{"formula": "LiCaAs", "sg": "Pnma", "xc": "r2SCAN", "cell volume per atom [Å³ per atom]": 20.5}
{"formula": "Sr15Cu8MgIr8O48", "sg": "P1", "xc": "r2SCAN", "total magnetic moment per atom [Bohr magnetons per atom]": 0.00}
{"formula": "ScHf2Sb", "sg": "Cmcm", "xc": "r²SCAN+rVV10", "elongation of the Wulff shape": 1, "flatness of the equilibrium crystal shape": 1.43, "largest {hkl} Wulff area fraction [%]": 37, "mean surface energy of the equilibrium morphology [J/m2]": 1.527, "formation energy of a 5 nm nanoparticle [eV per atom]": -0.328, "equilibrium crystal shape (ECS) sphericity Ψ": 0.91}
{"formula": "Sr2Bi2Se5", "sg": "P-3m1", "case": "interstitial O", "xc": "the study of a defect in DD-RSH-CAM (in r²SCAN+rVV10's lattice)", "EA − E_VBM of the defect (DD-RSH-CAM) [eV]": 0.91, "deepest defect level from the nearest band edge (DD-RSH-CAM) [eV]": 0.45}